DFT results

isolated W_ad on Rh(111) with a 1/4 ML O adlayer by RPBE (remark: the same calculation in r2SCAN+rVV10 missed its lab check on metal adatoms; the adatom is metastable, as it's lower once it enters or rearranges the surface; the added element's arrangement is assumed) => adatom binding energy relative to the free atom (negative = bound) -4.767 eV
gallium(III) phosphide (GaP) in F$\bar{4}$3m, #216, struck P lattice atom, bonded to 4 Ga, 144-atom cell at 0 K, kicked along [1 0.08 0.09], 55° from pointing at a bonded neighbour, on a line that passes 1.4 Å from the Ga atom 4.3 Å ahead, one trajectory after a recoil of 15.7 eV by RPBE on r²SCAN geometries (remark: not checked against measurements) => stored defect energy after relaxation 7.14 eV
Ti$_2$AlC in P6$_3$/mmc, #194, Au atom occupying an Al lattice site by PBEsol on r²SCAN geometries (remark: not checked against measurements) => dissolution energy of Au with elemental bulk Au and Al as reference states 0.28 eV
hydroxylated MgO(111) with 13.1 bridging OH groups per nm², band of the rock of CH3 bonded to N (mixed with the antisymmetric N-C stretch of CH3 bonded to N; the 3rd highest in wavenumber of 3 such; 6 modes per cell) at the reacting site after the step O-H* + Hf(NMe2)4 → O-Hf(NMe2)3* + HNMe2, 0.9 nm² cell by r²SCAN+rVV10 (remark: such values missed their lab check in r2SCAN+rVV10; the product may have lower forms) => ν̃_harm of the band's lowest-wavenumber component 1071 cm^-1, highest harmonic normal-mode frequency within the band 1107 cm^-1
amorphous In-Ga oxide (In:Ga = 3:1), O atom (bonded to 3 In; 3.32 Å from the defect) at an O vacancy holding two H (charge +2; as one H on metal and a hydroxyl; the missing O was bonded to 2 In and 2 Ga; nearest metals Ga at 1.8 Å, In at 2.4 Å, Ga at 2.4 Å, In at 2.4 Å and Ga at 3.4 Å) by r²SCAN (remark: such values missed their lab check; a learned potential made the glass; the sign means little, as η is near 1) => ¹⁷O C_Q 3.84 MHz, EFG tensor asymmetry 0.93
bare Si(100), with buckled dimers (p(2×2)), band of the C-H stretch of CH3 bonded to N (mixed with the antisymmetric C-H stretch of CH3 bonded to N; the higher in wavenumber of 2 such; one mode per cell) at the reacting site after the step HfCp(NMe2)3 → Hf(C5H5)(NMe2)2* + NMe2*, 1.2 nm² cell by r²SCAN+rVV10 (remark: not checked against measurements; the product may have lower forms) => I$_{IR}$ per cell (E ⊥ surface) 20 km/mol
vacant O site in amorphous In–Sn–Zn oxide (In:Sn:Zn = 1:1:1), mean over sites, Fermi level at the conduction band minimum, against ½O2 by HSE06 (remark: a learned potential made the glass; not checked against measurements; some of its traps are shallow in r2SCAN, and may ionise in a larger cell) => energy of formation for charge state 0 3.35 eV
amorphous Ga-Zn oxide (Ga:Zn = 5:1), O atom (bonded to 2 Ga and 1 Zn at 1.79 to 1.97 Å) (the lower in coupling of 2 such), defect-free, quenched sample 3 by LAK on r²SCAN geometries (remark: such values missed their lab check; a learned potential made the glass) => ¹⁷O C_Q 4.25 MHz
dimerized (100) surface of Si$_{0.5}$Ge$_{0.5}$ with (2×1) periodicity and one hydrogen atom adsorbed on each dimer atom, surface Si atom (bonded to 2 Si and Ge, and to Al of the adsorbate; level with the adsorbate-free surface's top heavy atom) beside the adsorbed product of the step Si-H* + AlMe2(OiPr) → Si-AlMe(OiPr)* + CH4, coverage 0.82 per nm² by r²SCAN+rVV10 (remark: one random arrangement of the alloy; the product may have lower forms) => interatomic distance between bonded Si atoms 2.36 angstrom, d(Si–Ge) 2.47 angstrom, surface–adsorbate Si–Al bond length 2.45 angstrom
C on O's site with added F near the interface of amorphous HfO2 on amorphous In2O3, 6.4 Å into the amorphous In2O3 from interface 1 by HISS (remark: one site in one model; includes a wider rearrangement of the stack; a lower state of another sort isn't counted; an unsure charge correction; its depth differs with its charge; not checked against measurements) => ΔE$_{pass}$ relative to F$_2$ molecules, E$_F$ at mid-gap of a-In$_2$O$_3$ (negative = exothermic) -2.53 eV, reaction energy for passivating the defect with HF and liberating 1/2 H$_2$, Fermi level at the middle of the amorphous In$_2$O$_3$ band gap (exothermic negative) 0.51 eV
a-InGaZnO$_4$ (6.9 OH/nm²), band of the Mo-O stretch of O bonded to Mo (one mode per cell) at the reacting site after the step O-MoO2Cl* + H2O → O-MoO2(OH)* + HCl (earlier: MoO2Cl2 binds at O-H and loses Cl as HCl), 1.2 nm² cell by PBEsol (remark: not checked against measurements; one small patch, and a learned potential made the glass; the product may have lower forms; rough, from few k-points) => sum of the two in-plane components of the infrared intensity per cell 780 km/mol
SiHI2 adsorbed on Si-terminated TaSi2(10-12) precovered with 7.9 Br per nm², 1.53 nm² cell by rev-vdW-DF2 (remark: this method missed its lab check on clean surfaces; the surface itself rearranges; an adsorbed state may be short-lived; the layer has a lower arrangement that the search missed; may include a further rebuilding of the surface) => adsorption energy relative to that on the clean surface (positive = destabilized) 1.55 eV